Relaxed structures from a DFT study of these cases:
- an O vacancy with added N near the interface of amorphous HfO2 on amorphous SiO2
- an O vacancy near the interface of amorphous HfO2 on amorphous SiO2

They can include metastable forms and reference structures, such as a clean host or a free molecule. Learned potentials proposed many of the starting structures, and made any amorphous part.

A periodic cell (Hf40NO149Si35, charge +1), relaxed in r2SCAN:
225
Lattice="11 0 0 0 11 0 0 0 24.3671" pbc="T T T"
O 7.058 3.64 0.103
Hf 8.04 7.356 0.117
Si 8.044 2.334 0.171
Hf 3.269 10.717 0.257
O 0.815 8.591 0.507
O 1.178 3.274 0.564
O 7.098 1.194 0.911
Hf 4.355 7.576 0.889
O 9.36 2.785 1.054
Hf 10.609 4.655 1.117
Hf 10.802 10.201 1.249
O 1.544 0.229 1.345
O 8.723 5.737 1.314
O 6.268 8.039 1.253
O 9.064 8.654 1.45
Hf 7.346 10.079 1.516
O 3.974 0.836 1.869
O 3.426 9.247 1.876
O 9.157 0.153 2.007
Hf 2.258 2.127 2.061
O 0.557 5.975 2.324
O 4.228 3.292 2.378
O 3.42 6.685 2.441
Hf 5.707 1.901 2.633
O 7.438 2.931 2.922
O 5.891 10.793 2.902
Hf 7.831 4.921 2.98
O 0.229 9.099 3.004
O 0.314 1.749 3.062
Hf 9.335 1.917 3.101
O 9.813 4.163 3.205
Hf 1.694 7.652 3.23
O 1.857 3.737 3.331
O 5.898 5.427 3.437
O 7.672 9.238 3.377
Hf 3.848 4.936 3.519
Hf 9.403 8.277 3.546
Hf 3.722 10.466 3.501
O 2.63 1.091 3.961
O 8.261 6.62 4.057
Hf 0.347 5.071 4.321
O 8.309 0.622 4.41
O 2.796 8.796 4.457
O 5.476 1.716 4.608
O 2.197 6.055 4.581
O 10.936 7.133 4.599
Hf 6.744 10.194 4.867
Hf 1.192 2.085 5.015
O 10.005 2.419 5.248
O 4.752 10.21 5.162
O 3.937 3.955 5.295
O 7.517 4.403 5.29
Hf 6.568 6.29 5.38
O 6.245 8.259 5.404
O 9.31 8.978 5.511
O 4.541 6.366 5.569
O 0.369 0.27 5.688
O 1.286 3.968 5.77
O 10.11 5.288 6.033
Hf 9.298 0.469 6.145
Hf 4.219 8.417 6.112
Hf 4.542 2.266 6.282
Hf 8.905 3.71 6.464
Hf 2.805 5.293 6.505
Hf 9.922 7.291 6.494
O 2.524 1.749 6.63
O 7.448 10.645 6.754
O 7.956 6.629 6.978
O 2.93 9.746 7.118
O 8.36 1.906 7.173
O 0.528 8.319 7.253
Hf 1.077 10.313 7.259
O 4.938 0.552 7.393
O 3.217 7.075 7.514
O 5.91 2.912 7.65
O 1.18 5.691 7.838
O 3.386 3.894 7.92
O 5.119 8.809 7.891
O 10.139 10.763 7.935
O 0.265 2.98 8.124
Hf 6.765 0.948 8.183
O 5.704 5.746 8.296
O 8.9 4.247 8.484
Hf 2.085 2.367 8.596
O 1.876 0.356 8.843
Hf 1.655 7.504 8.807
Hf 7.676 5.993 8.912
Hf 3.952 10.481 8.862
O 9.768 6.642 8.966
Hf 10.931 4.696 9.108
Hf 4.937 4.033 9.336
Hf 4.829 7.428 9.292
N 4.008 1.72 9.567
O 3.113 8.648 9.59
O 6.05 10.491 9.57
O 8.313 1.129 9.666
O 6.878 7.585 9.796
O 0.344 9.034 9.777
Hf 10.018 10.718 9.893
O 5.435 2.041 9.978
O 3.667 5.88 10.008
O 6.875 4.386 10.122
O 1.51 3.642 10.337
O 0.959 6.266 10.376
Hf 8.271 2.99 10.457
O 8.934 9.209 10.677
Hf 10.307 7.59 10.833
O 10.838 1.099 10.941
O 9.97 3.905 10.868
Hf 6.92 9.368 10.983
O 4.995 8.4 11.244
O 4.034 3.798 11.324
O 3.829 10.726 11.321
Hf 2.582 5.184 11.57
Hf 4.138 1.769 11.707
O 8.797 6.545 11.712
Hf 0.311 2.736 11.903
Si 4.084 9.384 12.187
O 7.366 10.879 12.151
O 8.017 2.42 12.292
O 2.245 1.902 12.434
O 0.308 7.607 12.518
O 7.14 8.143 12.89
Si 7.158 1.228 13.004
O 5.6 1.67 12.982
O 2.8 8.789 12.958
O 0.987 4.411 13.051
O 3.394 6.05 13.156
Si 8.252 6.95 13.167
O 5.162 9.748 13.385
O 0.173 2.003 13.778
Si 1.657 1.417 13.917
O 7.582 5.747 13.998
O 1.649 10.842 13.968
Si 10.954 7.498 14.082
O 9.339 7.671 14.133
Si 6.145 8.692 14.117
Si 2.12 9.366 14.328
O 9.595 4.191 14.37
O 7.656 0.963 14.519
Si 0.192 4.561 14.518
Si 4.285 6.112 14.495
O 5.345 7.364 14.514
O 4.987 4.649 14.655
O 0.356 6.132 14.81
O 0.798 8.626 14.848
O 2.716 2.019 14.95
Si 8.289 4.807 15.128
O 7.118 9.427 15.173
O 3.211 9.368 15.505
O 7.171 3.786 15.721
Si 7.781 10.857 15.671
O 0.686 3.849 15.877
O 3.509 6.346 15.915
Si 5.562 3.873 15.968
O 4.937 2.392 16.194
O 9.322 10.827 16.197
Si 3.405 1.94 16.418
O 8.828 5.7 16.366
O 0.389 1.378 16.836
O 6.948 0.267 16.987
O 3.182 0.486 17.049
Si 3.411 9.902 17.012
Si 0.938 2.899 17.156
O 5.048 4.704 17.279
Si 4.304 6.154 17.326
Si 10.091 0.575 17.421
O 2.542 2.915 17.379
O 4.929 9.7 17.426
O 5.54 7.179 17.509
Si 8.948 5.712 17.973
O 2.505 9.055 18.034
Si 6.246 10.313 18.067
O 9.21 1.702 18.21
O 10.319 6.43 18.433
O 0.223 3.362 18.532
O 8.767 4.222 18.548
O 3.268 6.492 18.519
O 7.117 9.014 18.494
O 10.458 10.49 18.565
O 7.791 6.529 18.676
Si 6.559 7.508 18.716
Si 9.707 3.021 19.02
Si 2.666 7.879 19.141
O 5.974 0.182 19.389
O 1.234 7.574 19.734
Si 10.699 7.161 19.824
Si 9.913 10.129 20.053
O 5.902 7.244 20.166
O 9.866 8.519 20.157
O 3.611 8.418 20.36
O 8.442 10.728 20.352
Si 7.008 0.426 20.599
O 9.614 2.85 20.638
O 7.165 2.015 20.78
O 10.469 6.118 21.055
O 10.923 10.816 21.133
Si 4.709 7.559 21.198
Si 8.308 2.803 21.601
O 3.948 6.231 21.728
O 6.325 10.839 21.929
O 7.758 4.268 22
O 5.404 8.404 22.416
O 1.029 7.498 22.528
Si 0.414 0.275 22.593
O 0.959 1.822 22.6
Si 10.662 6.563 22.603
O 5.186 4.163 22.727
O 2.581 4.066 22.779
Si 3.865 5.093 22.896
O 8.546 2.012 23.019
Si 6.125 9.72 23.039
O 1.727 10.248 22.96
O 9.417 7.431 23.111
Si 6.678 4.582 23.177
Si 1.927 2.773 23.515
Si 1.615 8.62 23.49
O 6.764 6.116 23.601
O 10.825 5.342 23.664
O 3.193 8.573 23.844
O 7.511 9.372 23.826
O 10.405 10.929 23.78
O 3.029 1.767 24.164
O 3.915 5.88 24.302
O 5.219 10.315 24.254

A periodic cell (Hf40NO149Si35, charge +3, net moment 2 μB), relaxed in r2SCAN:
225
Lattice="11 0 0 0 11 0 0 0 24.3671" pbc="T T T"
O 7.037 3.66 0.115
Si 8.016 2.358 0.188
Hf 8.066 7.343 0.159
Hf 3.343 10.743 0.195
O 1.222 3.26 0.588
O 0.872 8.664 0.63
Hf 4.396 7.598 0.854
O 7.062 1.234 0.965
O 9.332 2.786 1.097
Hf 10.614 4.605 1.117
O 1.67 0.241 1.302
O 6.298 8.036 1.294
Hf 10.853 10.362 1.365
O 8.766 5.79 1.482
O 9.066 8.686 1.457
Hf 7.285 10.052 1.496
O 4.02 0.879 1.858
O 3.46 9.252 1.851
O 9.062 0.116 2.02
Hf 2.271 2.084 2.034
O 0.7 5.816 2.307
O 3.472 6.701 2.434
O 4.211 3.361 2.486
Hf 5.699 1.929 2.663
O 5.838 10.78 2.934
O 0.203 1.405 2.962
O 7.401 3.018 2.979
O 0.247 9.144 3.043
Hf 9.272 1.873 3.093
Hf 1.64 7.612 3.126
Hf 7.946 4.951 3.175
O 9.853 4.106 3.254
O 7.601 9.209 3.396
O 1.595 3.431 3.485
Hf 9.381 8.348 3.461
Hf 3.741 10.424 3.457
Hf 4.07 5.079 3.554
O 6.021 5.558 3.557
O 2.591 0.977 3.896
Hf 0.428 4.932 4.327
O 8.372 6.705 4.34
O 8.204 0.625 4.4
O 10.937 7.05 4.383
O 2.788 8.704 4.436
O 5.464 1.676 4.648
O 2.237 5.928 4.566
Hf 1.158 1.885 4.944
Hf 6.65 10.207 4.866
O 10.034 2.311 5.221
O 4.048 3.959 5.29
O 4.643 10.245 5.253
O 7.626 4.46 5.412
O 9.415 9.103 5.445
O 4.522 6.383 5.521
O 6.156 8.269 5.454
Hf 6.589 6.306 5.566
O 0.355 0.112 5.751
O 1.403 3.793 5.975
O 10.229 5.214 6.034
Hf 9.255 0.372 6.081
Hf 4.121 8.417 6.074
Hf 9.835 7.205 6.185
Hf 4.53 2.248 6.306
Hf 2.914 5.276 6.443
O 2.518 1.691 6.561
Hf 9.009 3.611 6.589
O 7.308 10.669 6.744
O 8.028 6.773 7.036
O 0.509 7.888 7.111
O 8.374 1.823 7.174
Hf 0.794 9.886 7.249
O 2.756 9.742 7.326
O 3.158 7.038 7.443
O 4.791 0.686 7.719
O 5.984 2.892 7.653
O 3.578 3.789 7.847
O 5.068 8.741 7.918
O 9.972 10.592 7.89
Hf 1.714 2.943 7.994
O 10.766 3.082 7.961
O 1.363 5.262 8.081
O 5.782 5.788 8.15
Hf 6.782 0.982 8.257
O 8.692 4.272 8.528
N 1.337 0.617 8.782
Hf 1.687 7.288 8.829
Hf 7.733 6.078 8.934
Hf 4.109 10.221 8.898
O 9.769 6.527 9.202
O 2.448 0.939 9.268
Hf 5.111 4.031 9.273
Hf 10.686 4.664 9.296
Hf 4.868 7.325 9.361
O 0.41 8.932 9.481
O 3.116 8.46 9.646
O 6.156 10.421 9.57
O 8.377 1.188 9.706
O 3.702 5.79 9.927
O 6.895 7.608 9.856
Hf 9.886 10.813 9.852
O 5.861 2.179 10.138
O 1.352 3.531 10.159
O 6.821 4.663 10.255
O 0.98 6.227 10.507
Hf 7.928 2.985 10.631
O 8.989 9.249 10.699
O 9.829 3.664 10.893
Hf 10.396 7.693 10.896
O 10.971 0.823 11.034
O 3.925 3.595 10.977
Hf 6.978 9.352 11.079
O 5.038 8.382 11.229
O 3.94 10.708 11.157
Hf 2.529 5.042 11.481
Hf 4.334 1.724 11.6
Hf 0.338 2.572 11.808
O 8.98 6.65 11.89
Si 4.138 9.388 12.147
O 7.331 10.987 12.125
O 2.407 1.861 12.331
O 7.844 2.51 12.483
O 0.347 7.981 12.543
O 1.012 4.319 12.893
O 3.433 5.916 12.983
O 7.245 8.217 12.978
O 2.895 8.802 12.96
Si 7.069 1.229 13.122
O 5.48 1.651 13.104
Si 8.393 7.065 13.329
O 5.248 9.785 13.296
O 0.301 1.919 13.684
Si 1.825 1.44 13.846
O 1.905 10.875 14.027
Si 0.065 7.633 14.1
Si 6.127 8.694 14.141
O 9.618 4.176 14.202
O 7.695 5.885 14.162
O 5.289 7.352 14.344
O 9.462 7.827 14.283
Si 0.211 4.558 14.37
Si 4.28 6.058 14.363
Si 2.304 9.379 14.386
O 0.435 6.141 14.531
O 7.56 0.9 14.601
O 5.042 4.637 14.564
O 2.781 2.198 14.869
O 1.002 8.625 14.942
Si 8.393 4.762 15.126
O 7.003 9.404 15.289
O 3.435 9.349 15.531
O 7.199 3.811 15.696
O 0.691 3.88 15.745
O 3.439 6.317 15.733
Si 7.687 10.834 15.797
Si 5.585 3.931 15.94
O 4.925 2.475 16.241
O 9.225 10.842 16.31
Si 3.375 2.03 16.375
O 9.152 5.424 16.383
O 0.285 1.46 16.819
O 3.067 0.538 16.875
Si 3.365 9.971 17.038
O 6.829 0.306 17.064
Si 0.866 2.979 17.083
O 5.062 4.854 17.18
Si 4.183 6.231 17.189
O 2.47 2.965 17.337
O 5.287 7.394 17.418
Si 10.024 0.659 17.48
O 4.762 9.89 17.753
O 2.369 9.086 17.945
Si 8.921 5.727 17.954
O 7.602 6.579 18.117
O 9.146 1.809 18.247
Si 6.173 10.409 18.222
O 3.083 6.495 18.344
O 0.123 3.519 18.42
O 10.181 6.559 18.505
O 7.019 9.064 18.539
Si 6.437 7.549 18.554
O 10.434 10.607 18.642
O 8.675 4.355 18.764
Si 2.593 7.897 19.039
Si 9.668 3.127 19.051
O 5.988 0.295 19.535
O 1.204 7.634 19.755
Si 10.665 7.24 19.877
O 5.913 7.127 20.034
Si 9.905 10.205 20.123
O 3.647 8.382 20.194
O 9.848 8.597 20.24
O 8.442 10.802 20.442
Si 7.039 0.541 20.714
O 9.681 2.902 20.674
O 7.207 2.13 20.852
O 10.483 6.166 21.092
Si 4.739 7.554 21.065
O 10.923 10.859 21.211
Si 8.383 2.885 21.649
O 3.965 6.276 21.695
O 7.847 4.351 22.074
O 6.374 10.975 22.071
O 5.443 8.476 22.241
O 0.994 1.855 22.628
Si 10.68 6.561 22.644
O 1.042 7.497 22.642
Si 0.433 0.317 22.652
O 5.217 4.214 22.689
O 2.604 4.109 22.783
Si 3.892 5.14 22.859
Si 6.172 9.707 23.007
O 1.736 10.27 23.011
O 8.587 2.056 23.061
Si 6.694 4.62 23.191
O 9.444 7.421 23.176
Si 1.981 2.804 23.51
Si 1.619 8.649 23.572
O 10.808 5.309 23.686
O 6.753 6.146 23.661
O 3.223 8.606 23.83
O 7.536 9.317 23.812
O 10.455 0.005 23.88
O 3.1 1.799 24.141
O 3.936 5.916 24.277
O 5.294 10.216 24.308

A periodic cell (Hf40NO149Si35, charge +1), relaxed in r2SCAN:
225
Lattice="11 0 0 0 11 0 0 0 24.3671" pbc="T T T"
O 7.035 3.696 0.075
Si 8 2.386 0.182
Hf 8.06 7.365 0.151
Hf 3.349 10.773 0.209
O 1.216 3.291 0.556
O 0.851 8.739 0.613
O 7.041 1.27 0.944
Hf 4.361 7.609 0.893
O 9.315 2.819 1.078
Hf 10.614 4.626 1.149
O 6.271 8.03 1.238
O 1.682 0.283 1.279
O 9.052 8.719 1.421
Hf 10.855 10.431 1.4
O 8.74 5.835 1.49
Hf 7.278 10.087 1.479
O 4.033 0.911 1.844
O 3.479 9.295 1.863
O 9.03 0.148 1.993
Hf 2.287 2.133 2.022
O 0.671 5.883 2.298
O 4.191 3.392 2.515
O 3.457 6.719 2.469
Hf 5.682 1.962 2.689
O 0.172 1.419 2.89
O 5.844 10.802 2.934
O 7.389 3.042 2.971
O 0.216 9.159 3.027
Hf 9.243 1.898 3.09
O 9.836 4.142 3.235
Hf 7.922 4.989 3.2
Hf 1.629 7.642 3.188
O 7.557 9.162 3.323
O 1.552 3.484 3.395
Hf 9.35 8.318 3.427
Hf 3.747 10.468 3.481
O 5.995 5.542 3.607
Hf 4.031 5.103 3.65
O 2.57 1.024 3.858
Hf 0.407 4.991 4.34
O 8.362 6.692 4.343
O 8.171 0.617 4.36
O 10.934 7.108 4.413
O 2.767 8.765 4.447
O 5.403 1.701 4.64
O 2.214 5.979 4.6
Hf 1.136 1.973 4.909
Hf 6.671 10.134 4.851
O 9.999 2.332 5.16
O 4.678 10.214 5.239
O 3.943 3.915 5.327
O 7.636 4.446 5.426
O 6.153 8.205 5.439
O 9.3 9.114 5.356
O 0.298 0.167 5.591
O 4.501 6.311 5.569
Hf 6.563 6.253 5.659
O 1.314 3.851 5.845
O 10.193 5.288 6.034
Hf 9.222 0.372 6.055
Hf 4.12 8.373 6.098
Hf 9.825 7.287 6.215
Hf 4.493 2.228 6.331
O 2.475 1.643 6.497
Hf 9.061 3.613 6.566
Hf 2.794 5.178 6.557
O 7.298 10.657 6.717
O 8.365 1.834 7.137
O 8.039 6.793 7.068
Hf 0.88 10.081 7.117
O 0.443 8.046 7.152
O 2.808 9.69 7.287
O 3.131 7.026 7.438
O 5.96 2.885 7.645
O 4.8 0.662 7.69
O 9.952 10.491 7.779
O 10.885 3.049 7.937
O 3.462 3.651 7.93
O 5.07 8.714 7.898
O 1.274 5.454 8.025
O 5.808 5.761 8.108
Hf 6.794 0.95 8.249
Hf 1.729 2.411 8.27
O 8.773 4.251 8.487
N 1.072 0.472 8.729
Hf 1.641 7.391 8.79
Hf 7.759 6.02 8.948
Hf 4.036 10.252 8.909
Hf 10.785 4.647 9.22
O 9.774 6.493 9.246
O 2.457 0.715 9.289
Hf 5.105 3.993 9.266
Hf 4.89 7.337 9.356
O 6.153 10.388 9.532
O 8.421 1.123 9.649
O 0.41 8.908 9.643
O 3.15 8.453 9.663
Hf 10.189 10.746 9.782
O 3.802 5.747 9.938
O 6.914 7.56 9.856
O 5.837 2.126 10.124
O 1.377 3.51 10.184
O 6.867 4.567 10.199
O 1.04 6.228 10.481
Hf 8.02 2.894 10.573
O 9.061 9.253 10.675
O 9.86 3.679 10.872
Hf 10.388 7.636 10.923
O 3.924 3.576 11.003
Hf 7.065 9.359 10.986
O 3.999 10.703 11.199
O 10.758 0.847 11.254
O 5.095 8.386 11.265
Hf 2.556 5.062 11.457
Hf 4.344 1.708 11.599
Hf 0.329 2.587 11.829
O 8.941 6.62 11.919
O 7.234 10.943 12.136
Si 4.185 9.389 12.172
O 2.396 1.827 12.344
O 7.881 2.452 12.443
O 0.38 7.851 12.573
O 1.028 4.358 12.911
O 2.886 8.841 12.944
O 3.458 5.929 12.986
O 7.256 8.237 12.986
Si 7.061 1.216 13.102
O 5.488 1.689 13.119
Si 8.381 7.07 13.346
O 5.203 9.786 13.401
O 0.329 2.019 13.758
Si 1.823 1.449 13.86
Si 0.071 7.578 14.126
Si 6.144 8.699 14.146
O 1.818 10.883 14.082
O 9.623 4.169 14.231
O 7.691 5.894 14.202
O 9.469 7.811 14.298
Si 0.228 4.528 14.386
Si 4.301 6.062 14.36
O 5.323 7.343 14.375
Si 2.276 9.387 14.367
O 7.572 0.889 14.586
O 5.051 4.633 14.579
O 0.422 6.107 14.635
O 2.821 2.169 14.881
O 1.003 8.598 14.944
Si 8.403 4.768 15.142
O 7.033 9.39 15.308
O 3.404 9.359 15.521
O 7.214 3.81 15.72
O 3.458 6.314 15.738
O 0.7 3.865 15.78
Si 7.711 10.828 15.778
Si 5.599 3.927 15.946
O 4.953 2.468 16.263
O 9.251 10.845 16.299
Si 3.403 2.022 16.385
O 9.152 5.427 16.409
O 0.322 1.439 16.847
O 3.098 0.541 16.919
Si 3.375 9.968 17.022
O 6.869 0.3 17.064
Si 0.895 2.962 17.102
O 5.068 4.842 17.194
Si 4.199 6.224 17.19
O 2.5 2.96 17.351
O 5.317 7.371 17.431
Si 10.043 0.647 17.478
O 4.797 9.858 17.691
O 2.385 9.096 17.95
Si 8.943 5.718 17.977
O 9.167 1.802 18.243
O 7.625 6.564 18.181
Si 6.189 10.393 18.197
O 3.097 6.501 18.344
O 0.157 3.493 18.45
O 10.205 6.551 18.524
O 7.032 9.053 18.545
Si 6.452 7.538 18.576
O 10.436 10.593 18.645
O 8.708 4.34 18.781
Si 2.607 7.904 19.036
Si 9.695 3.108 19.062
O 5.979 0.279 19.509
O 1.221 7.639 19.757
Si 10.684 7.239 19.895
O 5.915 7.131 20.054
Si 9.907 10.204 20.13
O 3.662 8.403 20.18
O 9.864 8.595 20.248
O 8.431 10.786 20.425
Si 7.03 0.534 20.689
O 9.693 2.874 20.681
O 7.216 2.122 20.807
O 10.507 6.173 21.111
Si 4.737 7.576 21.073
O 10.907 10.879 21.217
Si 8.377 2.874 21.635
O 3.945 6.306 21.693
O 7.838 4.346 22.02
O 6.359 10.992 22.046
O 5.429 8.51 22.232
O 1.004 1.88 22.598
Si 0.438 0.343 22.656
O 5.216 4.246 22.652
Si 10.681 6.591 22.667
O 1.045 7.526 22.653
O 2.603 4.136 22.76
Si 3.889 5.164 22.856
O 8.559 2.059 23.048
Si 6.164 9.735 23.004
O 1.746 10.299 22.983
Si 6.7 4.645 23.148
O 9.438 7.46 23.154
Si 1.981 2.829 23.496
O 6.781 6.175 23.581
Si 1.613 8.692 23.576
O 10.791 5.345 23.709
O 3.216 8.63 23.846
O 7.532 9.344 23.788
O 10.467 0.053 23.887
O 3.111 1.833 24.116
O 3.941 5.932 24.273
O 5.3 10.263 24.296

A periodic cell (Hf40NO149Si35, charge +5), relaxed in r2SCAN:
225
Lattice="11 0 0 0 11 0 0 0 24.3671" pbc="T T T"
Si 8.002 2.312 0.219
O 7.001 3.597 0.165
Hf 8.038 7.302 0.175
Hf 3.382 10.746 0.168
O 1.238 3.237 0.574
Hf 4.434 7.574 0.782
O 0.995 8.605 0.855
O 7.064 1.196 1.037
O 9.327 2.716 1.127
Hf 10.593 4.54 1.078
O 1.762 0.285 1.395
O 8.755 5.725 1.447
O 6.311 8.046 1.355
O 9.019 8.585 1.539
Hf 7.253 10.005 1.544
Hf 10.918 10.502 1.531
O 4.083 0.911 1.827
O 3.533 9.27 1.783
Hf 2.406 2.17 1.996
O 9.033 0.047 2.1
O 0.716 5.77 2.228
O 3.466 6.71 2.358
O 4.215 3.377 2.502
Hf 5.712 1.919 2.685
Hf 1.562 7.627 2.901
O 7.369 3.056 3.008
O 5.79 10.754 2.953
O 0.091 1.179 3.097
Hf 9.212 1.857 3.138
O 0.231 9.23 3.137
O 9.827 4.089 3.231
Hf 7.953 4.975 3.163
O 1.481 3.343 3.419
Hf 3.682 10.431 3.394
Hf 4.098 5.157 3.516
O 6.041 5.63 3.536
Hf 9.369 8.451 3.476
O 7.608 9.285 3.565
O 2.607 1.039 3.894
Hf 0.449 4.885 4.233
O 10.896 7.027 4.238
O 8.361 6.786 4.347
O 2.775 8.664 4.292
O 8.145 0.653 4.456
O 2.234 5.875 4.497
O 5.496 1.618 4.696
Hf 6.509 10.322 4.917
Hf 1.108 1.787 4.959
O 9.952 2.339 5.217
O 4.067 3.947 5.263
O 4.474 10.297 5.276
O 7.604 4.532 5.413
O 4.476 6.395 5.403
Hf 6.558 6.365 5.548
O 6.04 8.331 5.485
O 9.697 9.158 5.765
O 1.421 3.733 5.924
Hf 4.003 8.417 5.941
O 10.275 5.13 5.969
O 0.244 0.286 6.111
Hf 9.844 7.077 6.054
Hf 9.155 0.461 6.155
Hf 4.499 2.261 6.304
Hf 2.916 5.277 6.358
O 2.523 1.657 6.63
Hf 8.972 3.656 6.573
O 7.174 10.789 6.757
O 8.052 6.822 6.975
O 0.497 7.608 7.061
O 8.285 1.909 7.194
O 2.318 9.694 7.248
Hf 0.276 9.618 7.312
O 3.231 7.041 7.411
O 5.93 2.982 7.614
O 3.558 3.837 7.814
Hf 1.69 3.01 7.917
O 4.886 9.011 7.873
O 4.717 0.775 7.99
O 10.735 3.068 7.981
O 1.36 5.216 8.027
O 5.778 5.9 8.005
O 9.648 10.59 8.129
Hf 6.736 1.119 8.311
O 8.663 4.346 8.519
Hf 3.562 10.26 8.647
Hf 1.694 7.212 8.767
Hf 7.738 6.176 8.856
Hf 5.089 4.127 9.203
Hf 4.853 7.451 9.179
Hf 10.661 4.676 9.273
O 9.734 6.515 9.268
O 0.386 8.735 9.334
N 0.923 0.41 9.431
O 2.046 0.969 9.387
O 3.053 8.494 9.624
O 7.105 10.46 9.563
O 8.381 1.712 9.693
O 6.894 7.726 9.736
O 3.721 5.876 9.856
Hf 9.063 10.88 9.967
O 5.878 2.289 10.125
O 1.364 3.558 10.139
O 6.723 4.875 10.22
O 0.156 0.821 10.358
O 1.004 6.18 10.462
Hf 7.875 3.293 10.743
O 3.932 3.643 10.933
O 9.859 3.741 10.933
Hf 10.453 7.65 10.926
O 9.033 9.105 10.904
O 4.029 10.713 10.98
O 5.046 8.339 11.087
Hf 6.988 9.202 11.216
Hf 2.603 5.116 11.405
Hf 4.362 1.737 11.498
Hf 0.396 2.735 11.802
O 7.715 0.03 11.994
O 9.104 6.526 11.969
Si 4.201 9.392 11.989
O 2.403 1.807 12.23
O 7.819 2.594 12.531
O 0.491 7.897 12.544
O 5.561 1.447 12.929
O 1.015 4.248 12.931
O 3.042 8.817 12.901
Si 7.19 1.186 13.037
O 3.42 5.93 12.965
O 7.364 8.125 13.015
O 5.498 9.721 13.01
O 0.241 1.676 13.442
Si 8.526 6.989 13.395
Si 1.805 1.339 13.734
O 1.958 10.792 13.938
Si 0.193 7.587 14.107
Si 6.188 8.648 14.104
O 9.633 4.145 14.201
O 7.75 5.875 14.245
Si 4.29 6.052 14.338
O 5.282 7.359 14.253
O 9.593 7.8 14.305
Si 2.439 9.335 14.349
Si 0.209 4.534 14.434
O 7.608 0.826 14.529
O 5.068 4.639 14.506
O 0.519 6.09 14.567
O 2.662 2.162 14.791
O 1.173 8.549 14.931
Si 8.407 4.696 15.17
O 6.994 9.388 15.262
O 3.595 9.35 15.466
O 7.189 3.747 15.674
O 3.473 6.317 15.71
O 0.66 3.781 15.757
Si 7.68 10.821 15.786
Si 5.571 3.899 15.888
O 4.864 2.453 16.102
Si 3.325 1.988 16.285
O 9.194 5.307 16.429
O 9.187 10.812 16.37
O 3.051 0.482 16.759
O 0.255 1.403 16.848
O 6.753 0.319 16.99
Si 3.405 9.936 16.998
Si 0.849 2.908 17.121
O 5.066 4.816 17.134
Si 4.21 6.208 17.177
O 2.461 2.898 17.303
O 5.315 7.374 17.391
Si 10 0.623 17.541
O 2.398 9.012 17.849
O 4.742 9.903 17.819
Si 8.945 5.695 17.985
O 7.639 6.582 18.075
Si 6.178 10.425 18.202
O 9.129 1.785 18.302
O 3.11 6.458 18.331
O 0.123 3.469 18.454
O 10.214 6.528 18.51
Si 6.476 7.558 18.519
O 7.045 9.08 18.467
O 10.443 10.59 18.705
O 8.682 4.346 18.827
Si 2.62 7.873 19.007
Si 9.664 3.104 19.104
O 6.039 0.321 19.509
O 1.23 7.649 19.74
Si 10.7 7.224 19.875
O 5.963 7.156 20.01
O 3.675 8.363 20.161
Si 9.905 10.163 20.177
O 9.849 8.553 20.256
O 8.447 10.776 20.481
Si 7.053 0.537 20.721
O 9.679 2.894 20.73
O 7.207 2.124 20.89
Si 4.768 7.538 21.037
O 10.546 6.147 21.092
O 10.894 10.777 21.317
Si 8.375 2.879 21.696
O 4.004 6.242 21.65
O 6.368 10.943 22.058
O 7.837 4.338 22.159
O 5.465 8.429 22.258
Si 0.394 0.278 22.742
O 0.974 1.805 22.657
O 2.581 4.086 22.732
O 5.194 4.173 22.717
Si 10.65 6.52 22.651
Si 3.873 5.117 22.82
O 0.968 7.505 22.779
Si 6.199 9.679 23
O 8.574 2.02 23.096
O 9.374 7.335 23.16
O 1.689 10.235 23.151
Si 6.655 4.579 23.254
Si 1.977 2.786 23.479
O 10.778 5.242 23.66
Si 1.615 8.613 23.702
O 6.663 6.099 23.779
O 3.233 8.585 23.811
O 7.548 9.296 23.845
O 10.457 10.998 24.014
O 3.119 1.808 24.124
O 3.873 5.903 24.235
O 5.313 10.195 24.298
